Simulation summary

[r²SCAN+rVV10] TlPb2Cl4F3 [C2/m, monoclinic]: enthalpy of formation = -1.68 eV per atom
[r2SCAN meta-GGA] α-LiAlO2(10-14) surface [R-3m, rhombohedral]: ionization potential (IP) = 6.19 eV
[DD-r²SCANH with spin-orbit coupling] CsMgCl3 [P6_3/mmc, hexagonal]: energy by which the lowest direct gap exceeds the band gap with the DD-r2SCANH functional = 0.00 eV
[r2SCAN meta-GGA] ScNi [Pm-3m, cubic], H at an interstitial site (H_i): E_bind (single H interstitial) = 0.55 eV, ΔV_rel(H_i) = 2.1 Å^3, H-induced change in net cell magnetic moment (one atom added) = 0.00 μB
[r2SCAN meta-GGA] Ba4Pd9Ag4H2 [R-3m, rhombohedral], spin-restricted: enthalpy of formation = -0.44 eV per atom
[r2SCAN meta-GGA] Th2CN(001) surface [I4_1/amd, tetragonal]: E_surf = 1.02 J/m^2
[r²SCAN+rVV10] LiAsSe2 [Cc, monoclinic]: net spin moment = 0.00 μB/atom
[DFT (PBEsol)] In4As3P under +0.4% strain: energy relative to the constituent binaries = 4.3 meV/atom